{"formula": "bare Cu(111) vs. the (0001) face of β-Si3N4 with 6.0 OH and 6.0 NH per nm²", "case": "initial uptake of dichlorobis(cyclopentadienyl)hafnium with no inhibitor, precursor partial pressure 10 Pa", "xc": "transition-state theory on optB88-vdW//r²SCAN+rVV10 (no better than guessing on published processes)", "remark": "r2SCAN+rVV10 missed its lab check on sticking probabilities; first steps on ideal surfaces, not a film's selectivity; the limits are for a further step that takes 1 s or no time; the slab has a lower form; this approach missed its lab check on selectivity; uptake on Cu(111) may be too high; uptake on hydroxylated Si3N4 may be too low", "lower bound on log10 of the Cu(111):hydroxylated Si3N4 uptake-rate ratio at 150 °C": -5.1, "lower bound on log10 of the Cu(111):hydroxylated Si3N4 uptake-rate ratio at 250 °C": -6.4, "lower bound on log10 of the Cu(111):hydroxylated Si3N4 uptake-rate ratio at 350 °C": -5.5, "upper bound on log10 of the Cu(111):hydroxylated Si3N4 uptake-rate ratio at 150 °C": 2.2, "upper bound on log10 of the Cu(111):hydroxylated Si3N4 uptake-rate ratio at 250 °C": 1.7, "upper bound on log10 of the Cu(111):hydroxylated Si3N4 uptake-rate ratio at 350 °C": 1.4}